Calculated properties

Formula, Space group, Case, Theory, Remark, Result
MgTaN2 (magnesium tantalum nitride), I41/amd, "(101) face, film thickness 11.5 Å", rev-vdW-DF2, -, density of states within about 0.2 eV of the Fermi level 0.272 states/eV per atom
TiNbCN, C2/m, "(001) surface, 15.5 Å film", vdW-DF3-opt1, -, density of states within about 0.2 eV of the Fermi level 0.389 states/eV per atom
Ti6RuFe, -, "(100) film, about 11 Å thick ({110} on the underlying tetragonal axes), with Co for the outermost Fe", HSE, -, density of states within about 0.2 eV of the Fermi level 0.742 states/eV per atom
NbMo2S2Se4, Cm, -, r2SCAN+D3(BJ), -, density of states within about 0.2 eV of the Fermi level 0.372 states/eV per atom
intermetallic PtCu8 (001) surface, I4/mmm, film thickness 3.6 Å, HSE, doubtful, density of states within about 0.2 eV of the Fermi level 0.218 states/eV per atom
Ta3W2Mo2, P-1, "(100) surface, 8.1 Å film", r2SCAN+rVV10, -, density of states within about 0.2 eV of the Fermi level 0.757 states/eV per atom
Mg3RhAl3Si2 (magnesium rhodium aluminum silicide), P-62m, -, LDA, doubtful, density of states within about 0.2 eV of the Fermi level 0.376 states/eV per atom
intermetallic Mg3Y3PtPd2 (10-10) surface, P-62m, film thickness 19.0 Å, r2SCAN+SOC, -, density of states within about 0.2 eV of the Fermi level 0.737 states/eV per atom
TiPtSi2 (titanium platinum silicide), Pmn21, -, MS-B86bl, -, density of states within about 0.2 eV of the Fermi level 0.383 states/eV per atom
AgInBi, Immm, "(001) surface, 5.9 Å film", LDA, -, density of states within about 0.2 eV of the Fermi level 0.823 states/eV per atom
intermetallic Nb2MnPd, P4/mmm, -, LDA, -, density of states within about 0.2 eV of the Fermi level 0.797 states/eV per atom; mean Fermi velocity 3.144 10⁵ m/s
intermetallic Zr3Cu4Al2 (110) surface, C2/m, film thickness 7.6 Å, r²SCAN, -, density of states within about 0.2 eV of the Fermi level 0.953 states/eV per atom
Hf3Pt2PdZnIn2, Amm2, "(010) surface, 6.4 Å film", vdW-DF-cx, -, density of states within about 0.2 eV of the Fermi level 1.069 states/eV per atom
intermetallic Y2ZrRh3 (10-10) surface, P-3m1, film thickness 12.2 Å, r²SCAN, -, density of states within about 0.2 eV of the Fermi level 0.566 states/eV per atom
intermetallic LaRuSn3 (100) surface, I4mm, film thickness 7.1 Å, r²SCAN, -, density of states within about 0.2 eV of the Fermi level 0.682 states/eV per atom
intermetallic LaTa2Fe3 (110) surface, P4/mmm, film thickness 6.4 Å, r2SCAN+rVV10, -, density of states within about 0.2 eV of the Fermi level 0.906 states/eV per atom; spin polarisation near the Fermi level -13.31 %; largest spin moment on one atom 2.464 μB
intermetallic WIr3, Pmmn, -, HSE, -, density of states within about 0.2 eV of the Fermi level 0.400 states/eV per atom
intermetallic Ta3Al, -, "(010) film, around 10 Å in thickness, indices relative to the ordered structure's axes, outermost Al exchanged for Ga", GGA-PBEsol, -, density of states within about 0.2 eV of the Fermi level 0.845 states/eV per atom
C54 TiGe2, Fddd, -, optB88-vdW, -, density of states within about 0.2 eV of the Fermi level 0.386 states/eV per atom
intermetallic PtCu2Al, F-43m, -, HSE, -, density of states within about 0.2 eV of the Fermi level 0.254 states/eV per atom; mean Fermi velocity 12.69 10⁵ m/s
intermetallic Mg4Sc5Al, P4/mmm, -, HSE, -, density of states within about 0.2 eV of the Fermi level 0.685 states/eV per atom
Zr2AgAl2, P4/mbm, "(100) surface, 9.9 Å film", HISS, -, density of states within about 0.2 eV of the Fermi level 0.465 states/eV per atom
intermetallic PdNi4Cu4, I4/mmm, -, GGA-PBEsol, -, density of states within about 0.2 eV of the Fermi level 1.194 states/eV per atom; spin polarisation near the Fermi level -48.49 %; shear modulus (Hill average) 73.50 GPa; Young's modulus (Hill average) 196.0 GPa; elastic constant C11 317.0 GPa; elastic constant C12 102.1 GPa
NbW2S5Te, Cm, "sheet, 2 ML", LDA, -, density of states within about 0.2 eV of the Fermi level 0.372 states/eV per atom